DFT results

Task: estimate the HSE06 result for Mg on Zn's site next to N on O's site in wurtzite ZnO (P63mc).
Answer: binding energy of the complex (EF = Ev + Eg/2, positive means attraction) -0.17 eV, binding energy of the complex (n-type limit, EF = Ec, positive means attraction) -0.34 eV and binding energy of the complex (neutral defects, positive means attraction) -0.17 eV

Q: What does HSE06 give for a complex of a substitutional beryllium impurity at the gallium site and fluorine at an interstitial site in gallium nitride (GaN) (remark: Be_Ga–F_i(+1) can rearrange into a lower defect; Be_Ga–F_i can rearrange into a lower defect; F_i can rearrange into a lower defect)?
A: The binding energy of the complex (p-type limit, EF = Ev, positive means attraction) is 1.55 eV.

Q: What does r2SCAN give for a complex of a substitutional nitrogen impurity at the oxygen site and a substitutional tantalum impurity at the zirconium site in monoclinic zirconia?
A: The binding energy of the complex ((N_{O}–Ta_{Zr})••••• formed from N_{O}•••• + Ta_{Zr}•, positive means attraction) is -0.74 eV, the binding energy of the complex ((N_{O}–Ta_{Zr})••• formed from N_{O}•• + Ta_{Zr}•, positive means attraction) is -0.22 eV, the binding energy of the complex ((N_{O}–Ta_{Zr})× formed from N_{O}′ + Ta_{Zr}•, positive means attraction) is 0.49 eV and the binding energy of the complex ((N_{O}–Ta_{Zr})′ formed from N_{O}′ + Ta_{Zr}×, positive means attraction) is 0.17 eV.

Task: estimate the r2SCAN result for a complex of a silicon vacancy and lithium at an interstitial site in alpha-quartz silica (remark: the host may rearrange around v_Si–Li_i(0)).
Answer: binding energy of the complex ((V_{Si}–Li_{i})× formed from V_{Si}′ + Li_{i}•, positive means attraction) 2.53 eV